First-principles data

We ran r²SCAN on BaPd3Ag2 [P6/mmm] and found that its cell volume per atom is 20 Å^3/atom.
When YMn2CP [#63] is calculated with r²SCAN, the minimum Mn–C interatomic distance is 1.87 Å, the minimum Mn–P interatomic distance is 2.39 Å and the minimum Y–C interatomic distance is 2.57 Å.
We ran r2SCAN shifted to the HSE06 gap on Cs2NbO4H [Cmc21] and found that its long-wavelength refractive index is 1.64, its electronic dielectric constant is 2.70, its index of refraction at 589 nm is 1.66, its zero-frequency electronic birefringence Δn(0) is 0.022, its birefringence (λ = 589 nm) is 0.023 and its Vd is 41.
When Nb12MoO33 [#1] is calculated with r²SCAN, the K0 is 170 GPa.
We ran r2SCAN+rVV10 on C40H34N4 [#2] and found that its electron effective mass for density of states calculations is 5.4 m_0, its effective conduction band density of states (300 K) is 3.1e+20 per cm³, its ΔE to next CB is 0.14 eV, its hole effective mass is 2.2 m_0, its hole DOS effective mass is 3.4 m_0 and its effective density of states for holes at T = 300 K is 1.5e+20 per cm³.
When La2ZrFe9 [R-3m] is calculated with r²SCAN, the electric field gradient (EFG) Vzz at lanthanum nuclei is -17.4 ×10²¹ V/m², the η of the EFG at La is 0.00, the magnitude of the La quadrupole coupling constant is 86.7 MHz, the highest nuclear quadrupole resonance frequency of lanthanum is 18.6 MHz, the electric field gradient (EFG) Vzz at zirconium nuclei is 8.16 ×10²¹ V/m² and the η of the EFG at Zr is 0.00.
When Na6NiO4 [#9] is calculated with HSE06, the largest absolute integrated magnetization in any Ni atomic sphere is 1.62 μ_B.
When Sr2CoPtO6 [#14] is calculated with r2SCAN+U, the 3d-projected electron count per Co site in the occupied bands is 6.8, the centre of gravity of the occupied Co 3d states with respect to the Fermi energy is -5.16 eV, the 5d-projected electron count per Pt site in the occupied bands is 7.3, the centre of gravity of the occupied Pt 5d states with respect to the Fermi energy is -4.69 eV, the 2p-projected electron count per O site in the occupied bands is 5.1 and the centre of gravity of the occupied O 2p states with respect to the Fermi energy is -2.88 eV.
When IrSbBr6 [#5] is calculated with HSE06, the calculated smallest direct gap is 2.46 eV, the calculated energy gap including spin-orbit interaction is 2.22 eV and the calculated lowest direct bandgap including spin-orbit interaction is 2.30 eV.
When TiPd5Au2 [#139] is calculated with r²SCAN, the ⟨V_Bader⟩(Ti) is 9.5 Å3, the ⟨V_Bader⟩(Pd) is 15.9 Å3 and the ⟨V_Bader⟩(Au) is 17.5 Å3.
We ran r2SCAN+rVV10 shifted to the HSE06 gap on Fr2PtS2 [#71] and found that its RI at 589 nm (along a) is 2.88, its refractive index along the b axis at 589 nm is 2.43 and its n (E ∥ c, λ = 589 nm) is 2.22.
We ran r²SCAN on Sr3(BO3)2 [#58] and found that its 2p-projected electron count per B site in the occupied bands is 1.0, its centre of gravity of the occupied B 2p states with respect to the top of the valence band is -3.94 eV, its 2p-projected electron count per O site in the occupied bands is 5.1 and its centre of gravity of the occupied O 2p states with respect to the top of the valence band is -2.27 eV.